Crystal & Symmetry & Theory & Remark & Formation energy [eV per atom] \\
\hline
Ca4S3Se & Pm-3m, no. 221 & PET-OMAD-S (machine-learned potential) & - & -2.17 \\
Zn2Sn2AsBiSb2 & C2 & DFT (LDA) & - & -0.01 \\
AsBiTe3 & Cm, no. 8 & optB86b-vdW & doubtful: it includes the strain energy of another functional's geometry & -0.08 \\
SnPb3STe3 & Pmm2 & SOGGA11 & - & -0.41 \\
Ca3Lu2Rh6Y & Cmmm, no. 65 & DFT (PBEsol) & - & -0.59 \\
As3Sr & C2/m, no. 12 & MS0 & doubtful: it includes the strain energy of another functional's geometry & -0.68 \\
Mg4O3S & Amm2, no. 38 & MACE-MPA-0 (machine-learned potential) & - & -2.27 \\
Ag2GeMgS4 & P-42m, no. 111 & PET-OMat-S (machine-learned potential) & - & -0.52 \\